## BiSbI<sub>6</sub> (R3), freestanding sheet, 1-layer
PBE+D3 results
directional harmonic mean hole mass ⟨1/m<sub>h</sub>*⟩⁻¹: 1.620 m0

## CrB-type tantalum monoboride, neutral tantalum vacancy, supercell of 28 atoms
DFT (PBEsol) results
average displacement of first-nearest-neighbor atoms away from the defect site: -0.004 Å
largest displacement of a host atom: 0.074 Å

## Ir<sub>2</sub>Al<sub>9</sub> (001) (P2<sub>1</sub>/c), 4.4 Å thick film
DFT (PBE) results
E<sub>surf</sub>: 1.58 J/m²

## AgCoAlO<sub>3</sub> (Imm2)
DFT (PBE) results
remark: not the ground state
formation energy: -1.33 eV/atom

## GaAl3As3Sb (Cm), (010) surface, 10.2 Å film
PBE0@PBE results
electron affinity: 3.94 eV

## rocksalt cadmium monoxide (001), 7.1 Å thick film
hybrid DFT (HSE06) results
theoretical direct band gap: 2.429 eV
observed: bulk CdO (Fm-3m): smallest direct gap 2.3 eV (approximate)

## ScIn<sub>3</sub>C<sub>3</sub> (11-20) (P-6m2), 5.7 Å thick film
DFT (PBEsol) results
WF: 4.49 eV

## In<sub>3</sub>NAsSb (P3m1)
DFT (PBE) results
formation energy: 0.17 eV/atom

## iron palladium (10-10) (P6<sub>3</sub>/mmc), 6.9 Å thick film
DFT (PBEsol) results
total magnetic moment per atom: 1.65 Bohr magnetons per atom

## NbTaC2 (P4/mmm), (110) surface, 9.0 Å film
DFT (PBE) results
E<sub>surf</sub>: 1.51 J/m²

## In<sub>3</sub>GaPAs<sub>2</sub>Sb (Pm)
DFT (PBEsol) results
atomic volume: 27.5 Å³/atom

## Fe<sub>9</sub>CoPt<sub>2</sub> (P2/m)
DFT-LDA results
density of states N(E) averaged over approximately E<sub>F</sub> ± 0.4 eV: 1.037 states/eV per atom
electron spin polarization in an energy window around E<sub>F</sub>: -31.17 %
highest spin moment of any atom: 2.608 μB